First-principles data

Calculations on the (100) surface of orthorhombic ZnSiN2 (Pna21) (10.6 Å film) with PET-OMat-S (machine-learned potential) yield an E_surf of 1.85 J m⁻².
With RPBE, we obtain for the WRuO4 (1 0 0) surface (Cmmm, orthorhombic) (10.1 Å slab) (remark: doubtful: it includes the strain energy of another functional's geometry) an E_surf of 1.27 J m⁻².
With GGA-PBEsol, we obtain for the δ-tungsten mononitride (11-20) surface (P-6m2, hexagonal) (4.3 Å slab) an E_surf of 2.26 J m⁻².
With PET-OMAD-S (machine-learned potential), we obtain for the h-magnesium oxide (11-20) surface (3.5 Å slab) an E_surf of 1.25 J m⁻². Measurements on MgO (Fm-3m) find a mean surface energy of 1.2 J/m² (298 K).
With PET-OMat-S (machine-learned potential), we obtain for the InGaBP3 (11-20) surface (P3m1, trigonal) (7.5 Å slab) an E_surf of 0.30 J m⁻².
With MACE-MPA-0 (machine-learned potential), we obtain for the (100) surface of Zr4CoAu (I422) (6.7 Å film) an E_surf of 1.57 J m⁻².
With DFT-LDA, we obtain for the beta-silicon nitride (0001) surface (4.4 Å slab) (remark: doubtful: it includes the strain energy of another functional's geometry) an E_surf of 3.24 J m⁻². When Si3N4 (phase not stated) is measured, the mean surface energy is 1.8 J/m² (clean powder).
Calculations on the (11-20) surface of HgCdSeTe (R3m) (6.8 Å film) with GGA-PBE yield an E_surf of 0.18 J m⁻².
Calculations on the ordered Sc0.8Al0.2N (1 0 0) surface (C2/m, monoclinic) (18.2 Å slab) with GGA-PBE yield an E_surf of 3.31 J m⁻².
Calculations on the (11-20) surface of WC-type NbN (P-6m2) (8.9 Å film) with WC (remark: doubtful: it includes the strain energy of another functional's geometry) yield an E_surf of 3.17 J m⁻².
With r²SCAN, we obtain for the ThBiSe (1 0 1) surface (P4/nmm, tetragonal) (11.6 Å slab) an E_surf of 0.47 J m⁻².
With PET-OMAD-S (machine-learned potential), we obtain for the η2-AlCu (1 0 0) surface (10.9 Å slab) an E_surf of 1.67 J m⁻².
With GGA-PBEsol, we obtain for the TaGaAs (0 0 1) surface (C2, monoclinic) (18.0 Å slab) an E_surf of 1.76 J m⁻².
With PBE+U, we obtain for the (110) surface of HfTiO4 (C2/m) (3.6 Å film) (remark: doubtful: it includes the strain energy of another functional's geometry) an E_surf of 0.63 J m⁻².
Calculations on the ilmenite-type magnesium metagermanate (10-11) surface (R-3, rhombohedral) (8.2 Å slab) with rigid-ion Morse (force field) yield an E_surf of 1.93 J m⁻².
With SevenNet-0 (machine-learned potential), we obtain for the MnFeCo2 (1 1 0) surface (P4mm, tetragonal) (5.1 Å slab) an E_surf of 2.05 J m⁻².
With GGA-PBEsol, we obtain for the titanium monosilicide (10-10) surface (P63/mmc, hexagonal) (8.9 Å slab) an E_surf of 1.49 J m⁻².
With PBE+D3, we obtain for the Cd2HgF6 (1 0 0) surface (Immm, orthorhombic) (7.7 Å slab) (remark: doubtful: it includes the strain energy of another functional's geometry) an E_surf of 0.83 J m⁻².
With GGA-PBE, we obtain for the ordered Ta0.5Nb0.5N (11-20) surface (P-6m2, hexagonal) (7.3 Å slab) (remark: doubtful: it includes the strain energy of another functional's geometry) an E_surf of 3.16 J m⁻².
Calculations on the TiTaGe2Si2 (1 0 0) surface (C2, monoclinic) (10.6 Å slab) with r²SCAN yield an E_surf of 1.79 J m⁻².
With GGA-PBE, we obtain for the HfWO4 (0 1 0) surface (Cmmm, orthorhombic) (3.5 Å slab) an E_surf of 1.03 J m⁻².
With GGA-PBEsol, we obtain for the Zr4PtZn (1 0 0) surface (C2/m, monoclinic) (21.7 Å slab) an E_surf of 2.19 J m⁻².
With DFT-LDA, we obtain for the Pb2TiSnO6 (0 1 0) surface (Amm2, orthorhombic) (4.0 Å slab) (remark: doubtful: it includes the strain energy of another functional's geometry) an E_surf of 0.94 J m⁻².
With rev-vdW-DF2, we obtain for the Nb4N5 (0 0 1) surface (I4/m, tetragonal) (4.3 Å slab) (remark: doubtful: it includes the strain energy of another functional's geometry) an E_surf of 1.45 J m⁻².
With GGA-PBEsol, we obtain for the silver tantalate (11-20) surface (R-3c, rhombohedral) (8.2 Å slab) an E_surf of 1.13 J m⁻².
With SCAN, we obtain for the (001) surface of FeGa3 (P42/mnm) (9.7 Å film) (remark: doubtful: it includes the strain energy of another functional's geometry) an E_surf of 1.81 J m⁻².
With GGA-PBEsol, we obtain for the RuB2-type osmium diboride (1 0 0) surface (5.7 Å slab) an E_surf of 2.75 J m⁻².
Calculations on the θ-alumina (0 0 1) surface (C2/m, monoclinic) (22.0 Å slab) with rigid-ion Morse (force field) yield an E_surf of 2.47 J m⁻². In experiments on Al2O3 (phase not stated), the mean surface energy is 0.905 J/m² (polycrystal).
Calculations on the WC-type molybdenum mononitride (11-20) surface (P-6m2, hexagonal) (8.6 Å slab) with r²SCAN (remark: doubtful: it includes the strain energy of another functional's geometry) yield an E_surf of 2.05 J m⁻².
With GGA-PBEsol, we obtain for the ordered PbS0.2Se0.4Te0.4 (0 1 0) surface (R3m, rhombohedral) (8.8 Å slab) an E_surf of 0.34 J m⁻².
Calculations on the (0001) surface of Sc2O3 (R-3c) (4.8 Å film) with GGA-PBEsol (remark: doubtful: it includes the strain energy of another functional's geometry) yield an E_surf of 1.60 J m⁻².
With PET-OMat-S (machine-learned potential), we obtain for the cubic rubidium sulfide (1 1 1) surface (13.6 Å slab) an E_surf of 0.15 J m⁻².